compound, symmetry, system, method, remark, result
niobium carbide, Fm-3m, Co_{Nb}, RPBE on r²SCAN geometries, not checked against measurements; the ideal crystal is unstable in this method, solution energy (against bulk Co and bulk Nb) 3.58 eV
AlTiN2, I41/amd, "Ru_{Ti}, ordered alloy", optB86b-vdW on r²SCAN geometries, not checked against measurements, solution energy (against bulk Ru and bulk Ti) 4.17 eV
nickel monosilicide, Pnma, "Ti_{Ni}, chemical potentials bounded by the elemental phases or spontaneous vacancy formation, competing compounds not considered", r2SCAN, not checked against measurements, "solution energy (Ni-rich, Ti from bulk Ti) 1.36 eV; solution energy (Si-rich, Ti from bulk Ti) 0.41 eV"
tantalum nitride, P-6m2, "He_{i}, most favorable site, He coordination: 3 N + 6 Ta, reference state: He(g)", PBEsol on rescaled r²SCAN geometries, not checked against measurements, solution energy (without zero-point energy) 4.93 eV; solution energy (with zero-point energy from r2SCAN) 5.10 eV